{"compound": "amorphous SiO2 with 1.4 free OH per nm²", "system": "one impact of a neutral 35 eV Ar atom, incident along the normal, on a line that passes 0.34 Å from O 0.6 Å below the top and 1.46 Å from Si 1.2 Å below the top, slab at 0 K", "method": "r2SCAN molecular dynamics", "remark": "the total energy wasn't well conserved; one trajectory, not a mean; a learned potential made the glass", "max. recoil energy (target O atoms) [eV]": 17.12, "max. recoil energy (target Si atoms) [eV]": 2.05, "max. recoil energy (target H atoms) [eV]": 0.91}
{"compound": "bare Ge(100) p(2×2) surface with tilted dimers", "system": "surface Ge atom (bonded to 3 Ge, and to Zr of the adsorbate; 0.3 Å below the adsorbate-free surface's top heavy atom) beside the adsorbed product of the step Zr(NMe2)4 → Zr(NMe2)3* + NMe2*, at a coverage of 0.78/nm²", "method": "r2SCAN ΔSCF on r2SCAN+rVV10 geometries", "remark": "its lab check passed, but had no case like this; a 3p hole stands in for the 3d one; the product may have lower forms", "BE(Ge 3d5/2) relative to E_vac of the surface prior to adsorption (single-line experimental calibration) [eV]": 33.51, "Ge 3d5/2 core-level shift with respect to the substrate line [eV]": -0.29, "Ge 3d5/2 BE shift from the substrate line (initial-state part only) [eV]": -0.32, "screening component of the substrate-referenced germanium 3d5/2 binding-energy shift [eV]": 0.03}
{"compound": "IrO2", "space_group": "P42/mnm", "system": "In migration by the interstitial mechanism", "method": "r2SCAN", "remark": "a structure wasn't relaxed in its final electronic state", "net atomic charge of In from Bader analysis, lowest-energy state [e]": 1.85, "local magnetic moment on In in the most stable configuration [μ_B]": 0, "ΔV_rel (ground state) [Å3]": 16.7, "minimum In-O distance in the ground state [Å]": 2.05, "minimum In-Ir distance in the ground state [Å]": 2.49}
{"compound": "β-Si3N4(0001), bare and reconstructed", "system": "one impact of a neutral 25 eV N atom, normal incidence, aimed 0.1 Å from the highest Si atom, along a line passing 0.10 Å from Si 0.6 Å below the top and 1.66 Å from N at the top, slab at 0 K, depths measured down from the host's highest atom, negative above it", "method": "r2SCAN molecular dynamics", "remark": "one trajectory, not a mean", "projectile KE after 26.6 fs [eV]": 3.51, "projectile KE after 36.4 fs [eV]": 3.37, "projectile KE after 45.6 fs [eV]": 3.35}
{"compound": "ditantalum nitride", "space_group": "P-3m1, trigonal", "system": "freestanding 2.94 nm thick membrane with (0001) surface orientation, made, 18-atomic-layer slab, Ta-terminated on both sides, unrelaxed spacing of 1.26 Å to the subsurface N layer", "method": "PBEsol on rescaled r2SCAN geometries", "g(E_F), electronic density of states per atom at the Fermi level [states/(eV atom)]": 0.473}
{"compound": "elementary step AlH(CH3)2* → Al(CH3)2* + H* on Al3Ti(110) (Al termination) with CH3CH(CH3)O pre-adsorbed at 3.6 per nm²", "system": "slab area 1.4 × 10⁻¹⁴ cm² per cell", "method": "RPBE//rev-vdW-DF2", "remark": "this method puts whole depositions too far uphill; the layer rearranges into a higher form than its reference, and a lower one may exist; an adsorbed state may be short-lived", "reaction energy relative to isolated adsorbed species, without coadsorbate interactions [eV]": -0.35}
{"compound": "amorphous HfO2 with 6.7 OH per nm²", "system": "loss peak (mostly the O-H stretch of hydrogen-bonded OH bonded to two Hf) in the infrared difference spectrum (after less before, reacting groups only, field normal to the surface, 20 cm-1 line width) of the step O-H* + SiMe3(NMe2) → O-SiMe3* + HNMe2, 1.2 nm² cell", "method": "r2SCAN+rVV10", "remark": "such values missed their lab check in r2SCAN+rVV10; one small patch, and a learned potential made the glass; the product may have lower forms", "harmonic frequency [cm-1]": 3528}
{"compound": "reactant complex of the gas-phase oxygen transfer WCp2 + N2O → WOCp2 + N2", "system": "in the S = 1 spin state", "method": "ωB97X-D3(BJ)", "nitrogen–oxygen distance for the bond that the reaction cleaves [Å]": 1.18, "N-O Mayer bond order (bond broken by the reaction)": 1.71, "W-O bond distance (bond that forms during the reaction) [Å]": 4.23, "MBO of the W–O bond that forms in the reaction": 0.00}
{"compound": "amorphous Ga-Zn-O with Ga:Zn = 2:1", "system": "O atom (of a hydroxyl; neighbours Ga at 1.89 Å (which has 4 O), Ga at 2.14 Å (5 O); H at 0.979 Å; 0.98 Å from the defect) at interstitial H (charge +1; as a hydroxyl; nearest metals Ga at 2.3 Å, Ga at 2.6 Å, Ga at 2.7 Å, Ga at 3.1 Å and Ga at 3.3 Å)", "method": "LAK on r2SCAN geometries", "remark": "such values missed their lab check; a learned potential made the glass; includes a lasting rearrangement of the glass; the sign means little, as η is near 1", "¹⁷O quadrupolar coupling constant C_Q [MHz]": 6.15, "electric field gradient asymmetry parameter": 0.96}
{"compound": "amorphous InGaZnO4 of low density (5.24 g/cm³)", "system": "O atom (neighbours Ga at 1.84 Å (which has 4 O), Ga at 1.89 Å (4 O), Zn at 2.01 Å (5 O); 2.53 Å from the defect) at an O vacancy with one H 3.9 Å away (charge -1; as H on metal; the missing O was bonded to 2 In and 1 Ga; the metals nearest to the vacant site are In at 1.6 Å, In at 2.0 Å, In at 2.9 Å, In at 3.5 Å and Ga at 3.5 Å)", "method": "LAK on r2SCAN geometries", "remark": "such values missed their lab check; a learned potential made the glass; metals trap two of the electrons, and in HSE06 such forms are almost never as stable as charge +1", "¹⁷O quadrupolar coupling constant C_Q [MHz]": 4.42, "electric field gradient asymmetry parameter": 0.40}
{"compound": "product complex of the gas-phase protolysis Sc(Me-amd)Cp2 + HCl → Sc(Me-amd)CpCl + CpH", "system": "singlet; Me-amd: N,N'-dimethylacetamidinate", "method": "PW6B95-D3(BJ)//ωB97X-D3(BJ)", "remark": "not checked against measurements", "enthalpy relative to the separated reactants at 298 K [kJ mol⁻¹]": -53.3}
{"compound": "clean Mo(110) + 14.3 H/nm²", "system": "recoil ejection of MoH from the surface, MoH incl. shared ligands, outward surface-normal recoil of 8.426 eV (one trajectory), 10 Mo-Mo, 2 Mo-H, 2 H-Mo surface bonds, Mo 1.08 Å below the top atom, 0.84 nm² cell, 0 K", "method": "r2SCAN molecular dynamics", "potential energy change ΔV at 13.99 fs along the trajectory [eV]": 1.10, "potential energy change ΔV at 27.19 fs along the trajectory [eV]": 2.31, "potential energy change ΔV at 42 fs along the trajectory [eV]": 3.39, "potential energy change ΔV at 60.69 fs along the trajectory [eV]": 4.69, "potential energy change ΔV at 80.46 fs along the trajectory [eV]": 5.79, "potential energy change ΔV at 109.06 fs along the trajectory [eV]": 6.90}
{"compound": "monoclinic zirconia", "system": "complex of a strontium dopant on a zirconium site and a chlorine dopant on an oxygen site, charge -1, on the O site with 3 Zr at 2.05 to 2.16 Å, atom: Zr with 6 O at 2.04 to 2.22 Å and 1 Cl at 2.48 Å, 2.5 Å from the defect", "method": "r2SCAN", "ground-state Bader charge of Zr [e]": 2.58, "Δq_Bader(Zr) relative to the pristine bulk [e]": -0.08}
{"compound": "defect complex of N_O and H near the interface of amorphous Al2O3 on amorphous InGaZnO4", "system": "2.5 Å deep in a-InGaZnO4, measured from interface 1", "method": "HSE06", "remark": "one site in one model; the passivant doesn't stay bonded at the defect", "total spin moment in charge state +6 [μ_B]": 0.00}
{"compound": "amorphous In-Ga-O with In:Ga = 1:1", "system": "Ga atom (neighbours O at 1.88, 1.91, 1.98 and 1.99 Å; H at 1.69 Å; nearest metal Ga at 2.89 Å; 1.69 Å from the defect) at an O vacancy with one H 4.3 Å away (charge -1; as H on metal; the missing O was bonded to 1 In and 2 Ga; the metals nearest to the vacant site are Ga at 1.6 Å, Ga at 1.7 Å, In at 1.8 Å, Ga at 2.7 Å and Ga at 4.2 Å)", "method": "r2SCAN ΔSCF", "remark": "not checked against measurements; a learned potential made the glass; metals trap two of the electrons, and in HSE06 such forms are almost never as stable as charge +1; without the cell's charged background, about 0.2 eV higher per unit of positive charge", "XPS chemical shift ΔE_b of the Ga 2p level relative to its mean in the defect-free film [eV]": -0.04}
{"compound": "bilayer of HfSSe (S-Hf-Se from the bottom) in AbC BaC stacking", "system": "stacking notation starts at the bottom, capitals mark anions", "method": "LDA", "remark": "not checked against measurements", "calculated E_gap [eV]": 0.39}
{"compound": "La2Si2O7 in non-crystalline form", "system": "one N2 molecule", "method": "r2SCAN on r2SCAN+rVV10 geometries", "remark": "not checked against measurements; a learned potential made the glass; in some cells a lower path may be missing, or what the saddle joins is unconfirmed, or the top is approximate, as no saddle converged, or a lower site may be missing, or the barrier is only a lower bound for its path, or one of the path's saddles is unconfirmed, so the barrier may be too low", "median percolation barrier for diffusion through 5 glass cells, each measured from its deepest site [eV]": 1.91}
{"compound": "a bilayer of GaSe-type GaInS2 (S-Ga-In-S from the bottom) on GaSe sliding from AbbA BccB to AbbA CaaC stacking", "system": "sites lettered from the bottom, anions in capitals, strained to a common lattice", "method": "LDA", "remark": "not checked against measurements", "in-plane lattice parameter a [Å]": 3.684, "change in the electrostatic potential rise from the vacuum below to the vacuum above [mV]": 44.6, "switchable 2D polarisation (half the magnitude of the change in vertical dipole per unit area) [pC/m]": 0.197, "sliding barrier (out of AbbA BccB stacking) [meV per unit cell]": 16.90, "sliding barrier per area (out of AbbA BccB stacking) [meV/Å²]": 1.438, "sliding barrier (out of AbbA CaaC stacking) [meV per unit cell]": 15.21}
{"compound": "ordered Ga0.5Al0.5Sb", "space_group": "P-4m2, tetragonal", "system": "tantalum dopant on a gallium site, ordered phase of the alloy", "method": "DD-RSH-CAM", "most positive stable charge [e]": 1, "lower limit of the stable charge states [e]": 0.00}
{"compound": "zinc oxide", "system": "chromium dopant on a zinc site, total magnetic moment 2 μB for q = +2 and 3 μB for q = +1", "method": "HISS", "remark": "from an extrapolated curve; such barriers missed their lab check, and real ones can be far lower", "classical electron capture barrier at charge +2 from the configuration coordinate diagram [eV]": 0.03}
{"compound": "isolated Sn adatom on H-terminated 4H-SiC(0001) (one H per topmost Si)", "method": "r2SCAN+rVV10", "nearest H neighbor distance in the transition-state geometry of the most favorable hop [Å]": 2.56, "elevation above the unadsorbed surface's outermost atom at the activated state of the easiest hop [Å]": 2.09, "QTAIM (Bader) charge at the saddle point of the lowest-barrier hop [e]": 0.06, "magnitude of the adatom's Hirshfeld spin moment at the transition state of the lowest-barrier hop [μ_B]": 1.69}
{"compound": "Al(N(CH3)2)2(iPr-amd) adsorbed on Al-terminated NiAl(100)", "system": "iPr-amd: N,N'-diisopropylacetamidinate", "method": "rev-vdW-DF2", "remark": "this method missed its lab check", "E_ad (negative = bound) [eV]": -3.00, "E_form using solid Al and CH4, NH3 and H2 gases as references [eV]": 5.77}
{"compound": "gas-phase ion-pair formation e⁻ + NbF4(NHtBu) → NbF4⁻ + NHtBu⁺ (rearranged) + e⁻", "method": "r2SCAN-D4//ωB97X-D3(BJ)", "remark": "not checked against measurements", "thermochemical threshold at 0 K [eV]": 7.03}
{"compound": "vdW heterobilayer (top layer MgCl2, bottom layer HfS2, 0° twist, AbC BcA stacking)", "system": "stacking listed bottom to top, anions in uppercase, layers strained to a common in-plane lattice constant", "method": "rev-vdW-DF2 with spin-orbit coupling", "remark": "not checked against measurements", "calculated E_gap [eV]": 1.12}
{"compound": "Langmuir–Hinshelwood step Ir(acac)3* + O* → Ir(acac)2* + CH3C(O)2CHC(CH3)O* over Ir(100)", "system": "acac: acetylacetonate", "method": "rev-vdW-DF2", "remark": "this method missed its lab check; the saddle is only one stage's, and another may be higher; DFT didn't follow the whole path", "E_act vs. separately adsorbed reactants [eV]": 1.53}
{"compound": "the gas-phase dissociative ionization e⁻ + ReO2Cl3 → ReO2Cl2 + Cl⁺ + 2 e⁻", "method": "CCSD(T)//ωB97X-D3(BJ)", "remark": "not checked against measurements; some of this molecule's thresholds have a large triples correction", "thermochemical threshold at 0 K [eV]": 14.88}
{"compound": "polar orthorhombic (Pca21) Hf0.25Zr0.75O2 with Mg on 3.12% of the cation sites and compensating vacancies on 1.56% of the O sites", "system": "fully relaxed at zero stress, one Zr24Hf7MgO63 special quasirandom structure, uniform switching path that exchanges the polar and spacer layers", "method": "r2SCAN+rVV10", "transition-state volume per cation [Å3]": 33.78, "calculated E_gap (at the transition state) [eV]": 4.28}
{"compound": "polar orthorhombic (Pca21) HfO2 with Sc on 12.5% of the cation sites and compensating vacancies on 3.12% of the O sites", "system": "Hf28Sc4O62 SQS (one configuration), (111) film strained biaxially by +2%, collective polarization reversal with role reversal of polar and spacer layers", "method": "LDA", "remark": "the same calculation in r2SCAN+rVV10 missed its lab check; real films switch at far lower fields", "intrinsic coercive field from the maximum slope of the switching path, forward [MV/cm]": 8.5, "intrinsic coercive field from the maximum slope of the switching path, backward [MV/cm]": 7.4}
{"compound": "bixbyite In2O3", "space_group": "Ia-3", "system": "Br on O's site, charge +2, spin 1/2, about C1 symmetry, nucleus: In with 5 O at 2.06 to 2.22 Å and 1 Br at 2.97 Å, 5.12 Å from the atom with the most spin", "method": "r2SCAN on HSE06 geometries", "remark": "the isotropic part lacks core polarization", "¹¹⁵In isotropic hyperfine constant [MHz]": -52.2, "anisotropic ¹¹⁵In hyperfine interaction constant b (A∥ = a + 2b) [MHz]": 2.17}
{"compound": "H-terminated InN(0001)", "system": "reaction NH3(g) + H* → NH2* + H2(g) (exchange with a surface group; the molecule's H atom bonds to the surface group's H atom, and the rest of the molecule stays on the surface) at a surface In atom, three out of four top-layer atoms carry H, 1.30 nm² simulation cell", "method": "ωB97M-V//r2SCAN+rVV10", "remark": "not checked against measurements; a higher saddle may lie on the way; the barrier may be largely the molecule's release from another site; the saddle covers only a later part of the step; the saddle covers only part of the step; the saddle may be that of another motion", "reverse barrier height with respect to the products in their adsorbed state [eV]": 0.34}
{"compound": "one Cs atom on free-standing monolayer 1T-PtSe2 with one Pt vacancy", "method": "RPBE on r2SCAN+rVV10 geometries", "remark": "not checked against measurements", "energy barrier for penetration through the sheet from above, measured from the landing site [eV]": 2.28, "bottom-to-top penetration barrier (E_b) from the as-landed adsorbed state [eV]": 2.43}
{"compound": "solution-phase process S(O)2(OH)(OOH) + [SiH2(OH)(BH3)]⁻ → H2SO4 + [SiH2(OH)(OBH3)]⁻ (solvent: water)", "system": "un-ionized molecules at 1 M in pure water, without explicit solvation", "method": "r2SCAN-D4/SMD//B3LYP-D4", "remark": "checked against only a few measurements", "ΔG of reaction (25 °C) [kJ mol⁻¹]": -483.1}